Simulation summary

Crystal & Symmetry & Case & Functional & Remark & Result & experiment \\
\hline
C3 Ge1 Pb4 & Cm & - & PBEsol & doubtful: it includes the strain energy of another functional's geometry & ΔHf 0.80 eV per atom & - \\
C1 Hf1 N2 W2 & P3m1 & P = 12 GPa & r²SCAN & - & density of states within about 0.2 eV of the Fermi energy 0.392 states/eV per atom & - \\
Ca3 La1 Si8 & P-4m2 & same cell size and shape as Ca3LaGe8 & r²SCAN & - & computed energy gap 0.00 eV & - \\
N5 Ti4 Zr1 & R-3m & - & LDA & - & computed energy gap 0.00 eV & - \\
Cu3 F8 Li2 Mn1 & R-3m & - & r²SCAN & - & largest local spin magnetic moment μ_spin 4.610 Bohr magnetons & - \\
Ba3 O9 Ti2 Zr1 & Cmmm & -1.6% [100] uniaxial strain & PBE & - & longest O bond length in the first coordination shell 2.114 Å; mean strain normal to the load axis 0.381 % & - \\
As2 Se1 & I4_1/amd & - & PET-OMAD-S (machine-learned potential) & - & ΔHf 0.03 eV per atom & - \\
B3 Ga1 N3 P1 & Pmm2 & - & r2SCAN+D3(BJ) & doubtful & directionally averaged hole effective mass (harmonic mean) 0.442 m_e & - \\
NiSnS2 & P-3m1 & - & LAK & - & density of states within about 0.2 eV of the Fermi energy 0.685 states/eV per atom; average vF 4.667 10⁵ m/s & - \\
Ag1 H2 Li1 O2 & Pma2 & - & r2SCAN+D3(BJ) & - & computed energy gap 1.97 eV & - \\
Ba1 Mn2 O6 Sn1 & P4/mmm & - & LDA & - & density of states within about 0.2 eV of the Fermi energy 0.256 states/eV per atom; spin polarization P close to the Fermi level 56.31 %; largest local spin magnetic moment μ_spin 2.768 Bohr magnetons & - \\
Li2 Nb1 O6 Ta1 & C2 & -1% [001] uniaxial strain & PBE & doubtful & directionally averaged hole effective mass (harmonic mean) 1.425 m_e & - \\
NiAl7 & I4/mmm & +3.6% biaxial strain in the (001) plane & MEAM (force field) & - & min. optical phonon freq. at Γ (imag. as negative) 118.8 cm^-1 & - \\
Ge2ZrTiO6 & R3m & - & PBEsol & - & ΔHf -2.39 eV per atom & - \\
scandium sesquiselenide & Pnma & biaxial ε∥ = -2%, (100) plane & PBE0 & - & computed direct gap Eg,dir 1.655 eV & unstrained Sc2Se3 (Fddd): band gap 2.13 eV \\
Mg1 Mn4 Ni3 O12 & Im-3 & - & r²SCAN & - & total magnetic moment per atom 0.30 μB per atom & - \\
MgAgSb & F-43m & +2.4% biaxial strain in the (001) plane, other dimensions held & PBEsol & - & density of states within about 0.2 eV of the Fermi energy 0.177 states/eV per atom; average vF 7.114 10⁵ m/s; strain energy Es 10.94 meV per atom; average in-plane normal stress (+ tensile, − compressive) 3.014 GPa & - \\
Mg1 O2 Sn1 & I4mm & - & PBE+D3(BJ) & - & ΔHf -1.91 eV per atom & - \\
Hf1 O7 Si1 Y2 & Cm & - & PBE & doubtful: it includes the strain energy of another functional's geometry & ΔHf -3.36 eV per atom & - \\
S7 Se1 W4 & Cm & under biaxial strain of -3.6% in the (100) plane, other dimensions fixed & PBE & - & directionally averaged hole effective mass (harmonic mean) 0.781 m_e & - \\
Ge1 O8 Si3 & C2/m & biaxial ε∥ = +1.5%, (100) plane & rigid-ion Morse (force field) & - & strain energy Es 7.018 meV per atom; average in-plane normal stress (+ tensile, − compressive) 8.556 GPa & - \\
Cd1 Mg1 O10 Zn8 & P3m1 & +2% [1-100] uniaxial strain & MACE-MPA-0 (machine-learned potential) & - & strain energy Es 1.671 meV per atom; σ_uniaxial (tensile > 0) 2.116 GPa & - \\
Ga4TeSe3 & P3m1 & - & HSE06@PBE & - & computed energy gap 1.10 eV & - \\
Hf1 S3 Se1 Sn1 & - & 2D form, uniaxially strained in-plane by -1.6%, normal to a shortest lattice vector & PBE & doubtful: the gap is so narrow that the bands may be inverted & directionally averaged hole effective mass (harmonic mean) 0.379 m_e & - \\